At the r²SCAN+rVV10 level, sphalerite-type AlN with Be and Si occupying 12.5% and 12.5% of the cation sublattice, respectively (stress-free, one quasi-random Al36Be6Si6N48 cell) shows a N effective coordination number of 3.9 and a mean bond length of nitrogen atoms of 1.852 Å. According to r²SCAN+rVV10, the reaction Ge (second layer) + Si (top layer) → Ge (top layer) + Si (second layer) (direct exchange between the top two layers; the two bonded atoms swap places directly, with no adatom or vacancy to help) on Cl-terminated Si(001)-(2×1) under −1.5% in-plane strain (2.29 nm² cell) (remark: not checked against measurements) has a ΔrE of 0.35 eV. According to PBE0-D3(BJ)//ωB97X-D3(BJ), gaseous GeHBr (name: bromogermylene) has a vertical ionization potential of 9.32 eV. At the ωB97M-V//ωB97X-D3(BJ) level, the gas-phase electron-impact dissociative ionization e + C2F5Br → CF2BrCF2⁺ + F + 2e (parent molecule: bromopentafluoroethane) shows a thermodynamic threshold energy at 0 K of 13.99 eV.